Relaxed structures from a DFT study of Co substituting for Ru at the coincidence interface of RuAl(110) with N-terminated TiN(111)

They can include metastable forms and reference structures, such as a clean host or a free molecule. Learned potentials proposed many of the starting structures, and made any amorphous part.

A periodic cell (Al78CoN84Ru77Ti63, net moment 0.7 μB), relaxed in r2SCAN with the first 68 atoms held:
303
Lattice="-2.9827 8.4365 0 -17.8964 -4.2182 0 0.0428 -0.6317 20.9972" pbc="T T T"
Ti -6.276 -0.769 17.341
Ti -1.321 0.802 17.264
Ti -15.205 1.019 17.34
Ti -4.257 1.421 17.283
Ti -18.213 1.636 17.342
Ti -11.225 5.445 17.327
Ti -3.301 6.458 17.33
Ti -16.229 -4.036 17.393
Ti -11.24 -2.417 17.398
Ti -17.233 -1.185 17.447
Ti -9.238 -0.168 17.371
Ti -12.188 0.432 17.402
Ti -7.21 2.055 17.411
Ti -16.2 3.789 17.416
Ti -5.223 4.242 17.444
Ti -8.235 4.855 17.353
Ti -6.272 7.06 17.384
Ti -14.247 -1.791 17.511
Ti -10.185 2.658 17.452
Ti -13.209 3.204 17.458
Ti -2.273 3.633 17.485
N -17.883 -4.485 18.329
N -19.894 1.172 18.316
N -3.921 3.05 18.325
N -17.866 3.3 18.32
N -6.909 3.782 18.322
N -18.877 -1.853 18.401
N -2.942 0.342 18.428
N -14.887 2.618 18.404
N -9.933 4.431 18.433
N -4.916 5.973 18.383
N -15.898 -2.361 18.492
N -10.828 -0.698 18.526
N -16.986 0.495 18.493
N -5.899 0.877 18.505
N -8.864 1.602 18.53
N -11.845 2.06 18.506
N -12.892 4.904 18.521
N -12.853 -2.908 18.565
N -7.933 -1.406 18.616
N -13.88 -0.031 18.613
N -7.905 6.545 18.618
Ru -12.301 -0.96 19.931
Ru -15.267 -0.964 19.99
Ru -9.402 -0.799 20.03
Ru -6.415 -0.804 19.986
Al -1.974 1.276 20.005
Ru -18.279 -0.886 20.083
Ru -3.489 -0.833 20.1
Al -13.861 1.266 20.127
Ru -9.4 3.31 20.069
Ru -12.399 3.364 20.076
Al -10.833 5.459 20.068
Al -16.813 -3.007 20.161
Al -10.811 -3.02 20.215
Al -19.839 1.221 20.199
Al -16.813 1.253 20.227
Al -10.934 1.277 20.153
Al -7.927 1.266 20.227
Al -4.974 1.277 20.187
Ru -18.278 3.332 20.22
Ru -3.528 3.348 20.229
Ru -15.349 3.351 20.187
Ru -6.46 3.392 20.171
Al -7.901 5.463 20.235
Al -4.966 5.511 20.235
Ru -3.383 7.598 20.181
Al -13.825 -3.034 20.267
Ru -18.414 -2.355 1.168
Ru -15.413 -2.356 1.219
Ru -12.383 -2.332 1.228
Al -16.877 -0.251 1.247
Al -13.911 -0.256 1.246
Ru -15.366 1.837 1.182
Ru -12.413 1.837 1.158
Ru -9.448 1.838 1.209
Ru -18.374 1.868 1.208
Ru -6.459 1.869 1.22
Ru -3.458 1.897 1.182
Al -13.866 3.975 1.246
Al -10.919 3.969 1.207
Ru -12.385 6.116 1.185
Ru -9.461 6.1 1.156
Ru -6.479 6.098 1.249
Ru -3.48 6.085 1.214
Al -10.931 -0.241 1.264
Al -7.913 -0.236 1.278
Al -4.966 -0.226 1.274
Al -2.029 -0.236 1.263
Al -19.903 3.973 1.31
Al -16.865 3.976 1.319
Al -7.978 3.976 1.277
Al -4.99 3.99 1.349
Al -1.937 3.988 1.269
Al -13.901 -2.351 3.341
Al -10.9 -2.351 3.336
Al -16.919 -2.35 3.325
Ru -15.406 -0.242 3.34
Ru -12.416 -0.242 3.344
Al -19.877 1.878 3.345
Al -16.886 1.874 3.329
Al -13.903 1.865 3.32
Al -10.935 1.865 3.328
Al -7.936 1.87 3.342
Al -4.948 1.88 3.344
Al -1.995 1.876 3.334
Ru -12.405 3.972 3.32
Ru -9.449 3.976 3.334
Al -10.917 6.087 3.329
Al -7.967 6.089 3.337
Ru -18.382 -0.237 3.355
Ru -9.426 -0.241 3.36
Ru -6.448 -0.235 3.355
Ru -3.481 -0.228 3.362
Ru -18.384 3.986 3.372
Ru -15.378 3.977 3.353
Ru -6.468 3.979 3.38
Ru -3.46 3.981 3.375
Al -4.966 6.09 3.353
Ru -3.493 8.205 3.363
Ru -12.398 -2.35 5.444
Ru -9.426 -2.351 5.445
Ru -18.408 -2.338 5.447
Ru -15.405 -2.347 5.43
Ru -15.406 1.875 5.448
Ru -12.43 1.874 5.43
Ru -9.418 1.877 5.426
Al -16.905 -0.233 5.477
Al -13.913 -0.241 5.458
Al -10.923 -0.234 5.455
Al -7.915 -0.234 5.474
Al -4.972 -0.231 5.48
Al -2.008 -0.228 5.471
Ru -18.385 1.882 5.463
Ru -6.438 1.879 5.474
Ru -3.488 1.885 5.497
Al -19.889 3.989 5.466
Al -16.87 3.987 5.475
Al -13.898 3.979 5.471
Al -10.939 3.976 5.462
Al -7.946 3.986 5.465
Al -4.955 3.992 5.479
Al -1.988 3.99 5.484
Ru -9.438 6.09 5.452
Ru -6.462 6.1 5.454
Ru -3.474 6.097 5.468
Al -16.924 -2.335 7.481
Al -13.885 -2.337 7.492
Al -10.879 -2.348 7.543
Al -13.952 1.867 7.532
Al -10.897 1.864 7.453
Al -7.908 1.876 7.528
Al -10.921 6.08 7.532
Al -7.971 6.09 7.53
Al -4.959 6.099 7.547
Ru -18.428 -0.198 7.622
Ru -15.414 -0.231 7.593
Ru -12.409 -0.232 7.586
Ru -9.408 -0.245 7.555
Ru -3.512 -0.241 7.64
Ru -0.534 -0.242 7.583
Al -19.88 1.898 7.562
Al -16.914 1.888 7.554
Al -4.973 1.885 7.613
Al -2.023 1.882 7.557
Ru -18.376 3.996 7.585
Ru -15.375 3.988 7.632
Ru -12.431 3.956 7.619
Ru -9.425 3.985 7.583
Ru -6.431 4.011 7.602
Ru -6.423 -0.246 7.657
Ru -3.472 4.006 7.669
Al -19.923 4.046 9.535
Ru -12.465 -2.377 9.615
Ru -18.417 -2.33 9.606
Ru -15.469 -2.327 9.575
Al -10.88 -0.291 9.559
Al -16.931 -0.24 9.568
Al -13.902 -0.219 9.596
Al -7.946 -0.248 9.565
Al -2.071 -0.16 9.592
Ru -9.385 1.829 9.626
Ru -12.315 1.869 9.568
Al -10.872 3.942 9.608
Al -16.93 4.011 9.64
Al -7.914 3.955 9.574
Ru -9.376 -2.385 9.703
Ru -15.457 1.89 9.709
Ru -6.443 1.906 9.734
Co -3.456 1.866 9.73
Al -4.908 3.93 9.666
Al -2 3.954 9.692
Al -4.998 -0.236 9.751
Ru -18.477 1.97 9.799
Al -13.872 3.945 9.79
Ru -9.426 6.019 9.81
Ru -6.44 6.024 9.768
Ru -3.546 6.193 9.867
N -7.933 -1.336 11.179
N -0.013 -0.334 11.234
N -2.982 0.32 11.242
N -3.963 3.115 11.232
N -1.958 5.245 11.185
N -7.914 6.603 11.192
N -16.758 0.49 11.313
N -17.838 3.35 11.306
N -6.969 3.596 11.265
N -9.941 4.327 11.289
N -5.015 5.886 11.263
N -18.867 -1.63 11.391
N -10.924 -0.77 11.408
N -5.889 0.774 11.351
N -14.862 2.84 11.398
N -12.9 4.864 11.369
N -12.87 -2.968 11.467
N -15.877 -2.318 11.476
N -13.846 -0.185 11.479
N -8.924 1.417 11.468
N -11.92 2.153 11.474
Ti -10.614 0.963 12.348
Ti -13.569 1.573 12.31
Ti -2.638 1.991 12.328
Ti -5.644 2.539 12.341
Ti -19.486 2.775 12.289
Ti -14.525 -3.414 12.405
Ti -17.54 -2.804 12.38
Ti -9.568 -1.855 12.417
Ti -7.6 0.347 12.443
Ti -16.505 2.173 12.354
Ti -8.626 3.146 12.382
Ti -3.644 4.767 12.385
Ti -6.6 5.364 12.423
Ti -4.592 7.607 12.398
Ti -12.539 -1.253 12.464
Ti -15.525 -0.649 12.452
Ti -4.611 -0.243 12.47
Ti -18.526 -0.035 12.465
Ti -11.584 3.784 12.511
Ti -14.52 4.402 12.536
Ti -9.56 5.972 12.455
N -1.316 0.837 13.632
N -18.194 1.662 13.632
N -2.297 3.656 13.643
N -5.272 4.225 13.63
N -8.248 4.83 13.649
N -3.288 6.447 13.603
N -6.273 7.031 13.638
N -16.224 -4.016 13.669
N -11.217 -2.378 13.749
N -14.209 -1.806 13.744
N -17.2 -1.18 13.689
N -6.274 -0.797 13.685
N -9.245 -0.19 13.714
N -12.22 0.426 13.738
N -15.201 1.044 13.698
N -4.285 1.441 13.652
N -7.254 2.019 13.675
N -10.234 2.624 13.713
N -13.21 3.225 13.743
N -16.203 3.837 13.736
N -11.225 5.462 13.693
Ti -17.869 -4.545 14.811
Ti -2.968 0.262 14.838
Ti -15.885 -2.305 14.931
Ti -18.882 -1.715 14.866
Ti -7.904 -1.327 14.908
Ti -10.86 -0.724 14.929
Ti -13.873 -0.133 14.936
Ti -16.872 0.491 14.898
Ti -5.946 0.876 14.887
Ti -19.869 1.117 14.856
Ti -8.91 1.495 14.925
Ti -11.9 2.093 14.937
Ti -14.86 2.697 14.929
Ti -3.94 3.109 14.854
Ti -17.858 3.291 14.865
Ti -6.925 3.705 14.865
Ti -9.894 4.326 14.907
Ti -4.982 5.925 14.863
Ti -7.936 6.529 14.887
Ti -12.891 -2.906 14.979
Ti -12.873 4.942 14.955
N -1.643 -0.854 16.044
N -14.534 -3.434 16.127
N -17.537 -2.852 16.06
N -4.614 -0.259 16.102
N -18.538 -0.06 16.098
N -7.589 0.37 16.145
N -13.546 1.546 16.148
N -2.632 1.977 16.051
N -16.542 2.163 16.105
N -5.604 2.579 16.079
N -19.53 2.792 16.051
N -8.58 3.183 16.114
N -11.556 3.763 16.14
N -3.621 4.776 16.055
N -6.593 5.394 16.079
N -9.564 5.999 16.111
N -9.566 -1.83 16.155
N -12.554 -1.249 16.189
N -15.546 -0.676 16.166
N -10.562 0.976 16.158
N -14.529 4.361 16.157

A periodic cell (Al78CoN84Ru77Ti63, net moment 1.4 μB), relaxed in r2SCAN with the first 68 atoms held:
303
Lattice="-2.9827 8.4365 0 -17.8964 -4.2182 0 0.0428 -0.6317 20.9972" pbc="T T T"
Ti -6.276 -0.769 17.341
Ti -1.321 0.802 17.264
Ti -15.205 1.019 17.34
Ti -4.257 1.421 17.283
Ti -18.213 1.636 17.342
Ti -11.225 5.445 17.327
Ti -3.301 6.458 17.33
Ti -16.229 -4.036 17.393
Ti -11.24 -2.417 17.398
Ti -17.233 -1.185 17.447
Ti -9.238 -0.168 17.371
Ti -12.188 0.432 17.402
Ti -7.21 2.055 17.411
Ti -16.2 3.789 17.416
Ti -5.223 4.242 17.444
Ti -8.235 4.855 17.353
Ti -6.272 7.06 17.384
Ti -14.247 -1.791 17.511
Ti -10.185 2.658 17.452
Ti -13.209 3.204 17.458
Ti -2.273 3.633 17.485
N -17.883 -4.485 18.329
N -19.894 1.172 18.316
N -3.921 3.05 18.325
N -17.866 3.3 18.32
N -6.909 3.782 18.322
N -18.877 -1.853 18.401
N -2.942 0.342 18.428
N -14.887 2.618 18.404
N -9.933 4.431 18.433
N -4.916 5.973 18.383
N -15.898 -2.361 18.492
N -10.828 -0.698 18.526
N -16.986 0.495 18.493
N -5.899 0.877 18.505
N -8.864 1.602 18.53
N -11.845 2.06 18.506
N -12.892 4.904 18.521
N -12.853 -2.908 18.565
N -7.933 -1.406 18.616
N -13.88 -0.031 18.613
N -7.905 6.545 18.618
Ru -12.301 -0.96 19.931
Ru -15.267 -0.964 19.99
Ru -9.402 -0.799 20.03
Ru -6.415 -0.804 19.986
Al -1.974 1.276 20.005
Ru -18.279 -0.886 20.083
Ru -3.489 -0.833 20.1
Al -13.861 1.266 20.127
Ru -9.4 3.31 20.069
Ru -12.399 3.364 20.076
Al -10.833 5.459 20.068
Al -16.813 -3.007 20.161
Al -10.811 -3.02 20.215
Al -19.839 1.221 20.199
Al -16.813 1.253 20.227
Al -10.934 1.277 20.153
Al -7.927 1.266 20.227
Al -4.974 1.277 20.187
Ru -18.278 3.332 20.22
Ru -3.528 3.348 20.229
Ru -15.349 3.351 20.187
Ru -6.46 3.392 20.171
Al -7.901 5.463 20.235
Al -4.966 5.511 20.235
Ru -3.383 7.598 20.181
Al -13.825 -3.034 20.267
Ru -18.412 -2.357 1.166
Ru -15.411 -2.358 1.219
Ru -12.381 -2.334 1.23
Al -16.875 -0.253 1.246
Al -13.909 -0.258 1.247
Ru -15.365 1.835 1.182
Ru -12.413 1.835 1.159
Ru -9.449 1.835 1.209
Ru -18.372 1.866 1.207
Ru -6.46 1.864 1.22
Ru -3.458 1.894 1.181
Al -13.865 3.973 1.248
Al -10.921 3.966 1.209
Ru -12.385 6.112 1.187
Ru -9.462 6.096 1.157
Ru -6.479 6.094 1.247
Ru -3.479 6.082 1.212
Al -10.93 -0.244 1.267
Al -7.915 -0.239 1.279
Al -4.968 -0.23 1.273
Al -2.028 -0.239 1.26
Al -19.9 3.97 1.308
Al -16.863 3.973 1.32
Al -7.979 3.972 1.276
Al -4.99 3.986 1.347
Al -1.935 3.985 1.266
Al -16.918 -2.355 3.325
Al -13.898 -2.354 3.341
Al -10.896 -2.355 3.344
Ru -15.404 -0.247 3.34
Ru -12.414 -0.244 3.348
Al -19.872 1.873 3.341
Al -16.883 1.868 3.328
Al -13.901 1.86 3.326
Al -10.935 1.859 3.332
Al -7.939 1.863 3.344
Al -4.947 1.871 3.34
Al -1.991 1.869 3.329
Ru -12.408 3.967 3.325
Ru -9.451 3.968 3.334
Al -10.921 6.079 3.335
Al -7.971 6.079 3.332
Al -4.964 6.082 3.345
Ru -18.381 -0.243 3.352
Ru -9.426 -0.249 3.363
Ru -6.45 -0.243 3.356
Ru -3.48 -0.238 3.358
Ru -18.38 3.98 3.371
Ru -15.376 3.974 3.356
Ru -6.468 3.97 3.377
Ru -3.457 3.974 3.37
Ru -3.491 8.198 3.357
Ru -18.407 -2.351 5.448
Ru -15.403 -2.356 5.427
Ru -12.398 -2.357 5.446
Ru -12.427 1.87 5.439
Ru -9.421 1.861 5.43
Ru -6.461 6.083 5.442
Ru -9.425 -2.361 5.47
Al -16.902 -0.244 5.47
Al -13.91 -0.245 5.459
Al -10.925 -0.244 5.464
Al -7.92 -0.246 5.478
Al -4.969 -0.244 5.477
Al -2.006 -0.242 5.465
Ru -18.379 1.872 5.461
Ru -15.404 1.869 5.452
Ru -6.437 1.867 5.469
Ru -3.481 1.872 5.48
Al -19.884 3.979 5.459
Al -16.863 3.979 5.481
Al -13.899 3.974 5.482
Al -10.937 3.969 5.463
Al -7.952 3.971 5.461
Al -4.95 3.979 5.472
Al -1.984 3.98 5.48
Ru -9.438 6.08 5.45
Ru -3.471 6.086 5.456
Al -16.918 -2.351 7.482
Al -13.89 -2.344 7.486
Al -13.954 1.867 7.539
Al -10.898 1.853 7.464
Al -7.907 1.864 7.526
Al -10.911 6.072 7.55
Al -7.972 6.073 7.524
Al -4.955 6.081 7.536
Al -10.893 -2.352 7.556
Ru -9.413 -0.27 7.587
Ru -6.431 -0.264 7.65
Ru -3.501 -0.277 7.617
Ru -0.52 -0.264 7.572
Ru -18.417 -0.213 7.617
Ru -15.416 -0.238 7.587
Ru -12.416 -0.238 7.591
Al -19.873 1.879 7.554
Al -16.908 1.881 7.556
Al -4.965 1.868 7.593
Al -2.021 1.865 7.556
Ru -18.372 3.98 7.58
Ru -12.423 3.972 7.647
Ru -9.428 3.97 7.578
Ru -6.433 4.002 7.59
Ru -3.471 4.002 7.642
Ru -15.367 3.99 7.656
Al -19.913 4.025 9.53
Ru -18.387 -2.364 9.609
Ru -12.495 -2.373 9.625
Ru -15.46 -2.341 9.576
Al -16.927 -0.268 9.568
Al -10.891 -0.281 9.558
Al -7.934 -0.266 9.579
Al -13.917 -0.217 9.593
Al -2.049 -0.212 9.583
Ru -9.374 1.81 9.629
Ru -12.322 1.865 9.573
Al -10.854 3.91 9.611
Al -7.911 3.933 9.564
Al -4.906 3.927 9.644
Al -16.933 3.998 9.643
Al -5.01 -0.262 9.729
Ru -3.443 1.838 9.724
Ru -15.469 1.875 9.719
Ru -6.437 1.893 9.724
Al -1.98 3.937 9.671
Co -9.321 -2.389 9.756
Ru -18.475 1.952 9.804
Al -13.86 3.94 9.817
Ru -9.427 5.992 9.798
Ru -6.439 6 9.766
Ru -3.54 6.164 9.865
N -7.938 -1.34 11.181
N -0.007 -0.32 11.232
N -1.963 5.239 11.182
N -7.907 6.621 11.186
N -2.949 0.303 11.277
N -16.751 0.496 11.3
N -3.997 3.146 11.291
N -17.842 3.347 11.307
N -6.979 3.604 11.266
N -9.954 4.335 11.286
N -12.903 4.887 11.328
N -5.014 5.905 11.269
N -18.851 -1.627 11.39
N -10.917 -0.793 11.38
N -5.913 0.776 11.364
N -14.858 2.846 11.394
N -12.869 -2.974 11.469
N -15.874 -2.314 11.479
N -13.841 -0.187 11.477
N -8.929 1.423 11.477
N -11.922 2.152 11.474
Ti -10.617 0.961 12.346
Ti -13.571 1.573 12.313
Ti -2.632 2.003 12.339
Ti -5.656 2.55 12.345
Ti -19.492 2.78 12.288
Ti -14.531 -3.411 12.407
Ti -17.539 -2.8 12.381
Ti -9.564 -1.862 12.394
Ti -7.605 0.352 12.448
Ti -16.505 2.174 12.353
Ti -8.634 3.152 12.384
Ti -3.653 4.774 12.396
Ti -6.606 5.375 12.425
Ti -9.567 5.977 12.445
Ti -4.604 7.625 12.399
Ti -12.542 -1.256 12.465
Ti -15.525 -0.648 12.453
Ti -4.621 -0.238 12.469
Ti -18.534 -0.03 12.455
Ti -11.589 3.789 12.497
Ti -14.528 4.4 12.543
N -1.314 0.846 13.64
N -18.192 1.664 13.63
N -2.295 3.661 13.647
N -5.279 4.231 13.637
N -8.252 4.837 13.648
N -3.288 6.456 13.608
N -6.276 7.037 13.643
N -16.222 -4.015 13.67
N -11.215 -2.378 13.744
N -14.208 -1.806 13.741
N -17.197 -1.175 13.691
N -6.276 -0.796 13.684
N -9.252 -0.191 13.709
N -12.217 0.423 13.732
N -15.2 1.046 13.696
N -4.285 1.445 13.657
N -7.263 2.024 13.68
N -10.239 2.626 13.71
N -13.209 3.225 13.74
N -16.2 3.838 13.735
N -11.229 5.463 13.685
Ti -17.865 -4.543 14.818
Ti -2.969 0.264 14.842
Ti -15.878 -2.304 14.932
Ti -18.878 -1.71 14.868
Ti -7.906 -1.325 14.907
Ti -10.859 -0.724 14.926
Ti -13.87 -0.132 14.935
Ti -16.868 0.494 14.898
Ti -5.947 0.881 14.891
Ti -19.864 1.12 14.859
Ti -8.913 1.496 14.927
Ti -11.901 2.096 14.932
Ti -14.859 2.697 14.93
Ti -3.941 3.112 14.858
Ti -17.854 3.294 14.864
Ti -6.929 3.709 14.867
Ti -9.897 4.328 14.901
Ti -4.98 5.929 14.868
Ti -7.939 6.53 14.889
Ti -12.889 -2.903 14.98
Ti -12.875 4.944 14.952
N -1.642 -0.851 16.046
N -14.533 -3.433 16.128
N -17.535 -2.849 16.061
N -4.616 -0.258 16.103
N -18.536 -0.058 16.099
N -7.591 0.371 16.145
N -13.545 1.546 16.148
N -2.63 1.98 16.053
N -16.54 2.164 16.106
N -5.605 2.581 16.081
N -19.529 2.794 16.052
N -8.583 3.185 16.114
N -11.557 3.764 16.137
N -3.62 4.779 16.057
N -6.594 5.396 16.08
N -9.566 5.999 16.109
N -9.566 -1.83 16.154
N -12.554 -1.248 16.189
N -15.546 -0.675 16.166
N -10.564 0.977 16.157
N -14.527 4.362 16.157

A periodic cell (Al78CoN84Ru77Ti63, net moment 1.1 μB), relaxed in r2SCAN with the first 68 atoms held:
303
Lattice="-2.9827 8.4365 0 -17.8964 -4.2182 0 0.0428 -0.6317 20.9972" pbc="T T T"
Ti -6.276 -0.769 17.341
Ti -1.321 0.802 17.264
Ti -15.205 1.019 17.34
Ti -4.257 1.421 17.283
Ti -18.213 1.636 17.342
Ti -11.225 5.445 17.327
Ti -3.301 6.458 17.33
Ti -16.229 -4.036 17.393
Ti -11.24 -2.417 17.398
Ti -17.233 -1.185 17.447
Ti -9.238 -0.168 17.371
Ti -12.188 0.432 17.402
Ti -7.21 2.055 17.411
Ti -16.2 3.789 17.416
Ti -5.223 4.242 17.444
Ti -8.235 4.855 17.353
Ti -6.272 7.06 17.384
Ti -14.247 -1.791 17.511
Ti -10.185 2.658 17.452
Ti -13.209 3.204 17.458
Ti -2.273 3.633 17.485
N -17.883 -4.485 18.329
N -19.894 1.172 18.316
N -3.921 3.05 18.325
N -17.866 3.3 18.32
N -6.909 3.782 18.322
N -18.877 -1.853 18.401
N -2.942 0.342 18.428
N -14.887 2.618 18.404
N -9.933 4.431 18.433
N -4.916 5.973 18.383
N -15.898 -2.361 18.492
N -10.828 -0.698 18.526
N -16.986 0.495 18.493
N -5.899 0.877 18.505
N -8.864 1.602 18.53
N -11.845 2.06 18.506
N -12.892 4.904 18.521
N -12.853 -2.908 18.565
N -7.933 -1.406 18.616
N -13.88 -0.031 18.613
N -7.905 6.545 18.618
Ru -12.301 -0.96 19.931
Ru -15.267 -0.964 19.99
Ru -9.402 -0.799 20.03
Ru -6.415 -0.804 19.986
Al -1.974 1.276 20.005
Ru -18.279 -0.886 20.083
Ru -3.489 -0.833 20.1
Al -13.861 1.266 20.127
Ru -9.4 3.31 20.069
Ru -12.399 3.364 20.076
Al -10.833 5.459 20.068
Al -16.813 -3.007 20.161
Al -10.811 -3.02 20.215
Al -19.839 1.221 20.199
Al -16.813 1.253 20.227
Al -10.934 1.277 20.153
Al -7.927 1.266 20.227
Al -4.974 1.277 20.187
Ru -18.278 3.332 20.22
Ru -3.528 3.348 20.229
Ru -15.349 3.351 20.187
Ru -6.46 3.392 20.171
Al -7.901 5.463 20.235
Al -4.966 5.511 20.235
Ru -3.383 7.598 20.181
Al -13.825 -3.034 20.267
Ru -18.409 -2.352 1.169
Ru -15.41 -2.355 1.219
Ru -12.381 -2.331 1.228
Al -13.908 -0.255 1.248
Al -16.872 -0.249 1.247
Ru -15.363 1.839 1.183
Ru -12.412 1.837 1.159
Ru -9.445 1.838 1.208
Ru -18.37 1.87 1.208
Ru -6.456 1.869 1.219
Ru -3.453 1.898 1.181
Al -13.863 3.976 1.247
Al -10.918 3.969 1.206
Ru -12.383 6.116 1.184
Ru -9.459 6.1 1.154
Ru -6.476 6.098 1.247
Ru -3.476 6.086 1.213
Al -10.929 -0.24 1.265
Al -7.91 -0.236 1.276
Al -4.962 -0.226 1.271
Al -2.024 -0.235 1.26
Al -19.899 3.975 1.308
Al -16.861 3.977 1.32
Al -7.975 3.976 1.276
Al -4.985 3.99 1.348
Al -1.931 3.989 1.269
Al -16.91 -2.348 3.33
Al -13.897 -2.349 3.341
Al -10.895 -2.349 3.337
Ru -15.4 -0.239 3.342
Ru -12.411 -0.241 3.345
Al -19.865 1.88 3.344
Al -16.877 1.877 3.332
Al -13.9 1.866 3.324
Al -10.93 1.864 3.325
Al -7.929 1.871 3.34
Al -4.94 1.88 3.339
Al -1.982 1.877 3.331
Ru -12.4 3.973 3.322
Ru -9.445 3.976 3.332
Al -10.911 6.088 3.325
Al -7.964 6.088 3.332
Al -4.956 6.09 3.346
Ru -18.373 -0.235 3.357
Ru -9.419 -0.24 3.357
Ru -6.44 -0.235 3.352
Ru -3.471 -0.23 3.357
Ru -18.377 3.988 3.372
Ru -15.371 3.98 3.355
Ru -6.461 3.979 3.377
Ru -3.449 3.982 3.373
Ru -3.484 8.207 3.359
Ru -15.392 -2.337 5.435
Ru -12.393 -2.341 5.443
Ru -9.417 -2.349 5.44
Ru -12.417 1.878 5.428
Ru -9.41 1.878 5.422
Ru -9.431 6.09 5.447
Ru -6.451 6.097 5.442
Ru -18.396 -2.336 5.454
Al -16.891 -0.229 5.482
Al -13.903 -0.231 5.462
Al -10.913 -0.233 5.455
Al -7.907 -0.232 5.466
Al -4.959 -0.232 5.473
Al -1.994 -0.228 5.466
Ru -18.371 1.884 5.467
Ru -15.4 1.883 5.461
Ru -6.426 1.879 5.468
Ru -3.471 1.885 5.481
Al -19.872 3.995 5.464
Al -16.863 3.993 5.476
Al -13.888 3.982 5.475
Al -10.933 3.978 5.465
Al -7.94 3.985 5.459
Al -4.941 3.993 5.475
Al -1.972 3.994 5.49
Ru -3.461 6.1 5.461
Al -16.897 -2.328 7.485
Al -13.881 -2.324 7.503
Al -10.861 -2.34 7.536
Al -13.929 1.88 7.527
Al -10.882 1.866 7.452
Al -7.894 1.878 7.521
Al -10.911 6.077 7.527
Al -7.961 6.089 7.522
Al -4.944 6.097 7.538
Ru -3.49 -0.262 7.615
Ru -18.397 -0.192 7.634
Ru -15.394 -0.201 7.614
Ru -12.392 -0.227 7.589
Ru -9.391 -0.243 7.551
Ru -6.413 -0.249 7.644
Ru -0.508 -0.244 7.577
Al -19.863 1.896 7.559
Al -16.893 1.901 7.577
Al -4.955 1.885 7.594
Al -2.011 1.884 7.556
Ru -18.358 3.996 7.586
Ru -15.369 4.002 7.649
Ru -12.427 3.955 7.63
Ru -9.414 3.986 7.581
Ru -6.426 4.016 7.592
Ru -3.463 4.02 7.649
Al -19.902 4.045 9.535
Ru -12.44 -2.375 9.619
Ru -18.38 -2.335 9.608
Ru -15.461 -2.316 9.589
Al -10.858 -0.293 9.556
Al -16.894 -0.206 9.588
Al -13.884 -0.23 9.59
Al -7.928 -0.247 9.563
Al -2.036 -0.187 9.583
Ru -9.362 1.824 9.621
Co -15.386 1.936 9.644
Ru -12.291 1.867 9.57
Al -10.856 3.938 9.606
Al -16.923 4.024 9.646
Al -7.9 3.952 9.571
Ru -9.361 -2.386 9.698
Al -5 -0.24 9.729
Ru -6.43 1.906 9.723
Ru -3.436 1.855 9.722
Al -4.901 3.944 9.65
Al -1.974 3.959 9.676
Ru -18.456 1.972 9.805
Al -13.863 3.931 9.803
Ru -9.42 6.018 9.809
Ru -6.431 6.024 9.765
Ru -3.532 6.188 9.869
N -7.938 -1.338 11.176
N -0.003 -0.333 11.235
N -1.961 5.234 11.193
N -7.91 6.609 11.186
N -2.953 0.301 11.273
N -14.872 2.794 11.315
N -3.997 3.146 11.295
N -17.824 3.342 11.303
N -6.98 3.599 11.272
N -9.943 4.329 11.29
N -5.011 5.893 11.269
N -18.857 -1.643 11.397
N -10.939 -0.771 11.402
N -16.823 0.469 11.351
N -5.913 0.773 11.361
N -12.906 4.859 11.359
N -12.88 -2.968 11.458
N -15.882 -2.323 11.485
N -13.867 -0.157 11.467
N -8.936 1.42 11.475
N -11.922 2.148 11.471
Ti -13.571 1.577 12.332
Ti -2.633 1.998 12.343
Ti -16.501 2.158 12.342
Ti -5.658 2.543 12.346
Ti -19.491 2.761 12.278
Ti -14.535 -3.42 12.408
Ti -17.541 -2.811 12.389
Ti -9.578 -1.859 12.411
Ti -15.528 -0.644 12.436
Ti -7.611 0.347 12.444
Ti -10.623 0.958 12.351
Ti -8.633 3.147 12.383
Ti -3.661 4.765 12.405
Ti -6.606 5.371 12.423
Ti -4.603 7.617 12.396
Ti -12.55 -1.252 12.461
Ti -4.619 -0.242 12.47
Ti -18.527 -0.051 12.48
Ti -11.589 3.781 12.507
Ti -14.536 4.397 12.508
Ti -9.568 5.973 12.457
N -1.317 0.837 13.643
N -18.195 1.657 13.632
N -5.282 4.227 13.639
N -3.287 6.451 13.608
N -6.277 7.032 13.64
N -16.222 -4.021 13.672
N -11.226 -2.384 13.735
N -14.215 -1.805 13.74
N -17.2 -1.186 13.7
N -6.28 -0.797 13.684
N -9.254 -0.194 13.713
N -12.226 0.424 13.735
N -15.206 1.041 13.694
N -4.29 1.439 13.659
N -7.264 2.019 13.681
N -10.24 2.624 13.714
N -13.218 3.225 13.732
N -2.304 3.653 13.655
N -16.2 3.83 13.722
N -8.253 4.833 13.651
N -11.231 5.461 13.689
Ti -17.863 -4.548 14.817
Ti -2.972 0.259 14.842
Ti -15.885 -2.306 14.935
Ti -18.889 -1.719 14.878
Ti -7.908 -1.327 14.907
Ti -10.869 -0.729 14.922
Ti -13.878 -0.133 14.934
Ti -16.87 0.49 14.9
Ti -5.953 0.875 14.889
Ti -19.865 1.115 14.861
Ti -8.917 1.495 14.927
Ti -11.902 2.092 14.938
Ti -14.863 2.7 14.922
Ti -3.943 3.107 14.861
Ti -17.856 3.288 14.862
Ti -6.93 3.707 14.868
Ti -9.901 4.326 14.906
Ti -12.879 4.937 14.944
Ti -4.984 5.927 14.869
Ti -7.941 6.529 14.888
Ti -12.892 -2.913 14.973
N -1.644 -0.854 16.047
N -14.534 -3.436 16.125
N -17.536 -2.853 16.063
N -4.618 -0.26 16.104
N -18.538 -0.062 16.102
N -7.593 0.369 16.145
N -13.549 1.545 16.147
N -2.634 1.976 16.057
N -16.541 2.163 16.104
N -5.61 2.577 16.083
N -19.529 2.791 16.052
N -8.584 3.183 16.115
N -11.56 3.763 16.138
N -3.623 4.776 16.059
N -6.595 5.395 16.08
N -9.568 5.999 16.11
N -9.571 -1.832 16.151
N -12.556 -1.251 16.186
N -15.546 -0.677 16.168
N -10.567 0.973 16.157
N -14.531 4.36 16.153
